Simulation summary

Formula & Space group & Case & Method & Remark & Result \\
\hline
cubic Y2O3 & Ia-3 & F on O's site next to Ge on Y's site, in its lowest form at each charge & HSE & not checked against measurements & formation energy change ΔE$_{form}$ of the defect in charge state 0 for a -1.5% hydrostatic change in cell volume 69 meV; formation energy change ΔE$_{form}$ of the defect in charge state 0 for a +1.5% hydrostatic change in cell volume -78 meV; formation energy shift for q = 0 under -2% in-plane biaxial strain on (001), energetically preferred orientation 31 meV; formation energy shift for q = 0 under +2% in-plane biaxial strain on (001), energetically preferred orientation -154 meV; strain-induced shift in formation energy for the lowest-energy defect orientation, uniaxial stress along [110], -1% strain, q = 0 -1 meV; strain-induced shift in formation energy for the lowest-energy defect orientation, uniaxial stress along [110], +1% strain, q = 0 -44 meV \\
monoclinic hafnia & P2$_1$/c & Rh$_{i}$ defect, charge +2, spin 1/2, about Ci symmetry, nucleus: Rh with 4 O at 2.00 to 2.01 Å and 2 Hf at 2.57 Å, part of the defect and with the most spin & PBEsol on HSE06 geometries & transition-metal guests' couplings missed their lab check; the orbital term is left out, and may be large & ¹⁰³Rh isotropic hyperfine coupling constant A$_{iso}$ -116 MHz; anisotropic ¹⁰³Rh hyperfine constant b (A∥ = a + 2b) -19.2 MHz \\
TaB$_2$ (tantalum diboride) & P6/mmm & vacancy-assisted Sb migration, on Ta's site, paired with a vacancy of Ta & optB86b-vdW on r²SCAN geometries & not checked against measurements; activation energies built on it missed their lab check & E$_m$ in the (001) plane 5.46 eV; upper bound on the migration barrier for three-dimensional diffusion 7.55 eV; highest transition-state energy among the impurity hops, referenced to the ground-state impurity–vacancy complex 1.87 eV \\
anatase-type TiO$_2$ with Ti-site co-doping by 1 Y and 1 P per 16 formula units & - & lowest arrangement found, stress-free, space group Pm & HSE06 on r²SCAN+rVV10 geometries & not checked against measurements & theoretical band gap 3.6 eV \\
one W adatom at the triangular-microfaceted B step of the Cu(111) surface & - & - & GGA-PBEsol & the same calculation in r2SCAN+rVV10 missed its lab check on barriers; the adatom is metastable, as it's lower once it enters or rearranges the surface; functionals disagree on its spin & terrace migration energy for hopping, upper terrace 0.059 eV; diffusion barrier for hopping along the lower step edge 0.351 eV; step-descent barrier by hopping, from the upper step edge 0.891 eV; step-edge (Ehrlich–Schwoebel) barrier for interlayer hopping, descent saddle minus terrace saddle 0.832 eV; activation energy for step descent via the exchange mechanism, starting at the upper edge 0.038 eV; ES barrier for descent by exchange, E$_{saddle}$(step) − E$_{saddle}$(terrace) -0.021 eV \\
Ge (germanium) & - & (Ga$_{Ge}$ + N$_{Ge}$) complex, at the measured lattice, charge 0 & r²SCAN & - & ⟨q$_{Bader}$⟩ over 3 Ge atoms at 2.6 Å from the defect centre 0.39 e; ⟨q$_{Bader}$⟩ over 3 Ge atoms at 3.1 Å from the defect centre -0.10 e; ⟨q$_{Bader}$⟩ over 5 Ge atoms at 4.0 Å from the defect centre -0.01 e; ⟨q$_{Bader}$⟩ over 2 Ge atoms at 4.3 Å from the defect centre -0.01 e; ⟨q$_{Bader}$⟩ over 3 Ge atoms at 4.8 Å from the defect centre -0.01 e \\
amorphous In-Ga-Zn-O (In:Ga:Zn = 2:1:3) & - & O atom (bonded to 2 In and 2 Zn; 3.43 Å from the defect) at an O vacancy (charge 0; the missing O was bonded to 3 In and 1 Zn; nearest metals Zn at 1.9 Å, In at 1.9 Å, In at 2.1 Å, In at 2.3 Å and Ga at 3.3 Å) & HSE06 on r²SCAN geometries & such values missed their lab check; a learned potential made the glass & ¹⁷O quadrupole coupling constant (C_Q) 3.79 MHz \\
polar orthorhombic (Pca21) HfO$_2$ with Sr on 6.25% of the cation sites and Ta on 12.5% of the cation sites & - & stress-free, one quasi-random Hf26Ta4Sr2O64 cell, lowest unconstrained path found for polarization reversal in 32 formula units & GGA-PBEsol & not checked against measurements; the saddle is unconfirmed & ferroelectric switching barrier 35.0 meV per formula unit \\
amorphous Ga-Zn oxide (Ga:Zn = 1:1) & - & O atom (of those within 4 Å) whose 1s level changes most at an O vacancy (charge +2) & r²SCAN with a full core hole & such values missed their lab check; a learned potential made the glass; most sites include a lasting rearrangement of the glass & arithmetic mean of the oxygen K-edge onsets of 36 sites (defined at 0.25 Mb, 1 eV spectral broadening, energy axis calibrated with the measured ZnO peak) 532.46 eV; lowest O K-edge XAS onset energy among 36 sites (at a cross section of 0.25 Mb, broadened by 1 eV, aligned to the experimental ZnO peak) 531.50 eV; upper end of the range of oxygen K-edge onsets across 36 sites (defined at 0.25 Mb, 1 eV spectral broadening, energy axis calibrated with the measured ZnO peak) 533.29 eV; O K-edge onset std. dev. (1σ, 36 sites) 0.47 eV; O K-edge absorption onset averaged over the 12 sites bonded to 2 Ga and 1 Zn (0.25 Mb threshold, 1 eV broadening, calibrated to the measured ZnO peak) 532.40 eV; O K-edge absorption onset averaged over the 3 sites bonded to 2 Ga and 2 Zn (0.25 Mb threshold, 1 eV broadening, calibrated to the measured ZnO peak) 532.65 eV \\
(001)-oriented monoclinic HfO$_2$ on amorphous SiO$_2$ & - & O atom (bonded to 2 Si at 1.63 Å with an angle of 135°; 4.0 Å from the defect's centre; 4.5 Å into the amorphous SiO2 from the other interface) at interstitial H (charge +1; 6.7 Å into the amorphous SiO2 from the interface) in a stack & HSE06 ΔSCF & atoms' shifts narrowly missed their lab check; one small model of the interface & O 1s core-level shift (CLS) referenced to the same atom in the defect-free cell 0.78 eV \\
reaction WH2Cp2(g) → W(s) + 5/3 CHCCHCHCCH(g) + 8/3 H2(g) & - & - & r²SCAN+rVV10//rev-vdW-DF2 & this method missed its lab check, putting depositions too far uphill & electronic energy change of the reaction, ΔE 7.39 eV; Gibbs free energy change at 200 °C for gaseous reactants and products each at 1 bar 4.13 eV; Gibbs free energy change at 300 °C for gaseous reactants and products each at 1 bar 3.56 eV; Gibbs free energy change at 400 °C for gaseous reactants and products each at 1 bar 2.98 eV \\
VSi$_2$ (vanadium disilicide) & P6$_2$22 & freestanding nanowire (growth direction [2$\bar{1}$$\bar{1}$0], diameter 0.65 nm), 12 atoms per repeat, as V4Si8 & PBEsol on rescaled r²SCAN geometries & partly reconstructed from the ideal cut; functionals differ widely on its moments & maximum atomic magnetic moment 0.51 μ_B; lowest signed atom-resolved magnetic moment (positive along the largest moment) -0.08 μ_B; Σμ_i over all atoms in the 12-atom cell 0.77 μ_B \\